Task: estimate the r2SCAN+rVV10 result for the etch step *Mo + *OH + HBr(g) → *Mo-Br + H2O(g) (HBr turning OH into H2O; once the site has reacted with 1 HBr) on Mo(110), with half a layer of O in threefold hollows (2×1) (1.12 nm^2 surface supercell) (remark: not checked against measurements).
Answer: E_ads of the reactant prior to reaction (more negative = stronger binding) -0.37 eV, energy of reaction between the separated reactants and the separated products -0.68 eV and lowest reaction energy found among the sites, separated reactants to separated products -0.82 eV

Q: What does r2SCAN+rVV10 give for the ligand transfer Cl* + HI → I* + HCl, which hands I to a top Ni atom (originally bonded to 5 Cl) on (101̄4)-oriented NiCl₂ surface (1.44 nm^2 surface supercell) (remark: not checked against measurements)?
A: The E_ads of the reactant prior to reaction (more negative = stronger binding) is -0.43 eV, the energy of reaction between the separated reactants and the separated products is -0.07 eV, the ΔE from separated reactants to adsorbed products, prior to desorption is -0.39 eV and the energy change on desorption of the gaseous product is 0.32 eV.

Task: estimate the r2SCAN+rVV10 result for the reaction PH3(g) + CH3* → PH2* + CH4(g) (exchange with a surface group; the molecule's H atom bonds to the surface group's C atom, and the rest of the molecule stays on the surface) at a surface Al atom on otherwise clean AlAs(110) (a neighbouring As bears H, 1.36 nm² cell) (remark: not checked against measurements).
Answer: adsorption energy before reaction, E(adsorbed) − E(separated) -1.12 eV, E(separated products) − E(separated reactants) -0.60 eV, energy of the adsorbed products relative to the separated reactants, before desorption -0.87 eV and ΔE_des of the gaseous product 0.27 eV

Q: What does HSE06-D3(BJ)//r2SCAN+rVV10 with a ωB97M-V cluster correction give for the etch step (*CH2)(*O)2SiF + HF(g) → (*CH2)(*O)SiF2 + *OH (HF breaking the Si-O back bond; CH2 in place of one of the site's O neighbours) on single-silanol-terminated (101) surface of α-cristobalite SiO₂ with a hydroxyl density of 4.9 nm⁻² (supercell cross-section 1.63 nm²) (remark: not checked against measurements)?
A: The E_ads = E(surface + reactant) − E(surface) − E(reactant) is -0.69 eV and the product energy relative to the separated reactants is 0.18 eV.

Q: What does HSE06-D3(BJ)//r2SCAN+rVV10 give for the reaction Ge2H6(g) + H* → GeH3* + GeH4(g) (exchange with a surface group; the molecule's Ge atom gives one of its own H atoms to the leaving group, and takes the surface's) at a surface Si atom on Si(001)-(2×1):H with a single Ge atom directly beneath the reaction site (periodic surface cell, 2.36 nm²) (remark: not checked against measurements)?
A: The adsorption energy before reaction, E(adsorbed) − E(separated) is -0.54 eV, the E(separated products) − E(separated reactants) is -0.26 eV, the energy of the adsorbed products relative to the separated reactants, before desorption is -0.48 eV and the ΔE_des of the gaseous product is 0.22 eV.

Q: What does r2SCAN+rVV10 give for the reaction Si2H6(g) + H* → Si2H5* + H2(g) (exchange with a surface group; the molecule's Si atom gives one of its own H atoms to the leaving group, and takes the surface's) at a surface Si atom that is rebonded to a step on H-covered Si(001)-2×1 with rebonded SB steps (4.73 nm² cell) (remark: not checked against measurements)?
A: The adsorption energy before reaction, E(adsorbed) − E(separated) is -0.37 eV, the E(separated products) − E(separated reactants) is -0.30 eV, the energy of the adsorbed products relative to the separated reactants, before desorption is -0.36 eV and the ΔE_des of the gaseous product is 0.06 eV.

Q: What does ωB97M-V//r2SCAN+rVV10 give for the reaction SiH4(g) + H* → SiH3* + H2(g) (exchange with a surface group; the molecule's Si atom gives one of its own H atoms to the leaving group, and takes the surface's) at a surface Si atom on H-covered 4H-SiC(0001) (0.98 nm² cell) (remark: not checked against measurements)?
A: The adsorption energy before reaction, E(adsorbed) − E(separated) is -0.17 eV, the E(separated products) − E(separated reactants) is 1.85 eV, the energy of the adsorbed products relative to the separated reactants, before desorption is 1.80 eV and the ΔE_des of the gaseous product is 0.05 eV.

Task: estimate the RPBE//r2SCAN+rVV10 result for the reaction MoF6 → MoF5* + F* (dissociative adsorption) on clean rhodium (111) surface (periodic surface cell, 0.99 nm²) (remark: not checked against measurements; its electronic state is in doubt; r2SCAN+rVV10's magnetism here may be an artefact).
Answer: adsorption energy before reaction, E(adsorbed) − E(separated) 0.03 eV, reaction energy from separated reactants to product 1.09 eV and product energy referenced to the separated reactants, at the energetically preferred site found 1.00 eV

Task: estimate the RPBE//r2SCAN+rVV10 result for the etch step (*N)2(*NH)Si(NH2) + HF(g) → (*N)2SiF(NH2)···*NH2 (HF adding across the Si-N back bond (to *NH)) on β-Si3N4(0001) with 6.0 NH2 and 6.0 NH per nm² (1.50 nm² cell) (remark: not checked against measurements).
Answer: E_ads of the reactant prior to reaction (more negative = stronger binding) -0.50 eV and reaction energy relative to the separated reactants 0.87 eV

Q: What does HSE06-D3(BJ)//r2SCAN+rVV10 give for the reaction O-H* + In(acac)3 → O-In(acac)2* + Hacac (first ligand exchange) on bixbyite-structure In₂O₃(111) surface hydroxylated with 3.4 bridge-bonded OH per nm² (periodic surface cell, 1.78 nm²) (remark: not checked against measurements)?
A: The adsorption energy before reaction, E(adsorbed) − E(separated) is -2.07 eV, the E(separated products) − E(separated reactants) is -0.66 eV, the overall reaction energy at the best site found, separated reactants to separated products is -1.38 eV, the energy of the adsorbed products relative to the separated reactants, before desorption is -1.78 eV and the ΔE_des of the gaseous product is 1.12 eV.

Task: estimate the HSE06-D3(BJ)//r2SCAN+rVV10 result for the reaction MoO2Cl2 → MoO2Cl* + Cl* (dissociative adsorption) on bare (1̄11) surface of monoclinic HfO₂ (periodic surface cell, 1.31 nm²) (remark: not checked against measurements).
Answer: adsorption energy before reaction, E(adsorbed) − E(separated) -3.12 eV, reaction energy from separated reactants to product -3.08 eV and product energy referenced to the separated reactants, at the energetically preferred site found -3.18 eV

Task: estimate the rev-vdW-DF2//r2SCAN+rVV10 result for the reaction O-H* + Sn(tBu)(NMe2)3 → O-Sn(tBu)(NMe2)2* + HNMe2 (first ligand exchange) on hydroxylated β-Ga₂O₃(010) surface (5.8 terminal OH nm⁻², 5.8 bridging OH nm⁻²) (periodic surface cell, 1.37 nm²) (remark: not checked against measurements).
Answer: adsorption energy before reaction, E(adsorbed) − E(separated) -1.25 eV and overall reaction energy at the best site found, separated reactants to separated products -1.32 eV

Q: What does RPBE//r2SCAN+rVV10 give for the reaction GaCH3(g) + H* → GaH(CH3)* (insertion in a surface bond) at a surface N atom on H-terminated GaN(0001̄) (H on 3 of every 4 surface atoms, 1.05 nm² slab cell) (remark: not checked against measurements)?
A: The adsorption energy before reaction, E(adsorbed) − E(separated) is -0.47 eV and the reaction energy from separated reactants to product is -0.57 eV.

Task: estimate the HSE06-D3(BJ)//r2SCAN+rVV10 result for the etch step *PH + HF(g) → F (on 2 In) + *PH-H (HF splitting its H-F bond) on InP(100)-(2×2), ending in P dimers with one H each (1.39 nm^2 surface supercell) (remark: not checked against measurements).
Answer: E_ads of the reactant prior to reaction (more negative = stronger binding) -0.35 eV and reaction energy relative to the separated reactants -0.35 eV

Q: What does r2SCAN+rVV10 give for the reaction AsH3(g) → AsH2* + H* (dissociative adsorption) at the two atoms of one dimer (bare Si and bare Si) on clean Si(001)-2x1, one subsurface Sb just under the site (periodic surface cell, 2.36 nm²) (remark: not checked against measurements; its electronic state is in doubt)?
A: The adsorption energy before reaction, E(adsorbed) − E(separated) is -1.01 eV.

Task: estimate the RPBE//r2SCAN+rVV10 result for the etch step (*Ge)2(*GeH)GeH + HF(g) → (*Ge)2GeHF + *GeH2 (HF breaking the Ge-Ge dimer bond) on (2×1)-reconstructed Ge(100) surface with each dimer atom capped by a single H (supercell cross-section 1.28 nm²) (remark: not checked against measurements).
Answer: E_ads = E(surface + reactant) − E(surface) − E(reactant) 0.02 eV and product energy relative to the separated reactants 0.02 eV